TaZrCrRu (P4mm) / OFR2 / N(E) within ~0.2 eV of EF: 0.593 states/eV per atom / average electron speed at the Fermi level: 4.429 10⁵ m/s / spin polarization near the Fermi level: -40.90 % / highest spin magnetic moment among all atomic sites: 0.863 Bohr magnetons
NaIr3B (No. 191) / DFT-HSE06 / cell volume per atom: 14.0 A^3/atom